DFT results

DFT-HSE06 gives Y3Ni4Si4 in Immm a mean density of states in a window of roughly ±0.4 eV centred on EF of 0.356 states/eV per atom.
DFT-PBEsol predicts that Hf2VAl in P4/mmm, tetragonal (lattice parameters set to Hf2VIn values) has a reflectance at 589 nm of 57.37 %, a n at 589 nm of 4.551, an extinction coefficient at 589 nm of 3.449, a n at 193 nm of 1.213 and an extinction coefficient at 193 nm of 2.073.
PET-OMAD-S (machine-learned potential) gives MgAu2Al in Fm-3m, cubic a polycrystalline longitudinal sound velocity of 3.501 km/s, an isotropic aggregate VS of 1.484 km/s and a Debye temperature from elastic constants of 196.3 K.
DFT-HSE06 predicts that Nb8Cr in I4/mmm has an E_f of 0.1 eV atom⁻¹.
DFT-PBEsol gives CaB2Se4 in Cccm (on the lattice of CaB2S4) a bulk modulus B of 88 GPa.
DFT-HSE06 predicts that Mg2PbZnTe4 in Pm (on the lattice of Mg2HgZnTe4) has a computed minimum direct band gap of 1.863 eV and a harmonic average of the effective mass of holes over crystal directions of 0.388 m_0.
DFT-r2SCAN gives LaFeC2 in Cc, monoclinic (lattice parameters set to CeFeC2 values) a computed energy gap of 0.0 eV.
rVV10 predicts that C7H11NO4 in P2_1, monoclinic (at a pressure of 2 GPa) has a wavenumber of the lowest-lying optical phonon at the Brillouin zone centre (negative if imaginary) of 41.21 cm^-1.